PET-MAD-S 1.6 (machine-learned potential) predicts that the (11-20) surface of CrNbC2 (space group P-6m2) (8.7 Å film) has a surface energy per unit area of 2.90 J m⁻².

SevenNet-0 (machine-learned potential) predicts that As1 Ga1 In4 Sb4 (space group No. 44) has a compression modulus of 38 GPa.

PBEsol predicts that Au substituting for Mg in MgPb2 (space group P-6m2) (25% Au) has a lattice constant a of 3.463 angstrom, a unit-cell parameter c of 15.61 angstrom, a mean dopant–neighbour distance over the 12 closest atoms of 3.218 angstrom and a relative change in mean atomic volume of -1.377 %.

PBEsol gives a 2D slab of Bi1 Sb1 Se1 Te2 a valence band maximum below the vacuum level of 5.14 eV.

PBE predicts that the (0001) surface plane of alpha-gallium oxide (space group No. 167) (6.8 Å slab) has a theoretical band gap of 2.88 eV. As measured, bulk Ga2O3 (α, corundum, R-3c) has a band gap of 5.1 eV.

PBEsol predicts that the (10-10) surface of NiAs-type PtBi (space group P63/mmc) (3.8 Å film) has a surface energy per unit area of 0.70 J m⁻².

SevenNet-0 (machine-learned potential) gives a sheet of Fe8S4Te3Se (remark: doubtful: the cell and its end members may not have kept one structure) a mixing energy relative to isostructural Fe₂SSe and Fe₂STe sheets of 1.594 meV per atom.

PBE predicts that a neutral V_O center (next to 1 Al and 1 Ta) in barium aluminum tantalate (space group No. 123) (40-atom cell, chemical potentials of the pure elements) has a formation energy E_f of 5.67 eV.